We ran DFT-r2SCAN on In on Si's site in Pd2Si (P-62m) (the lowest of the inequivalent sites) (remark: not checked against measurements) and found that its In impurity formation energy, referenced to bulk In and bulk Si is 0.43 eV. We ran DFT-r2SCAN on one Br atom captured by the Os monovacancy in OsAl (Pm-3m) (Br next to 8 Al and 6 Os, including the vacancy's formation, Br taken from Br2 gas, removed Os referred to the pure element) (remark: not checked against measurements) and found that its dissolution energy neglecting zero-point vibrations is 3.73 eV and its E_sol (with ZPE) is 3.74 eV. When the Ga_i defect in tungsten hemicarbide (P-31m) is calculated with RPBE on r²SCAN geometries (remark: not checked against measurements), the solution energy of Ga relative to bulk Ga is 4.80 eV. When the Be_O defect in iridium(IV) oxide (P42/mnm) (rich limits set by the pure elements or spontaneous vacancies, ignoring other compounds) is calculated with RPBE on r²SCAN geometries (remark: not checked against measurements), the heat of solution of bulk beryllium at the Ir-rich limit is 0.51 eV and the heat of solution of bulk beryllium at the O-rich limit is 1.43 eV.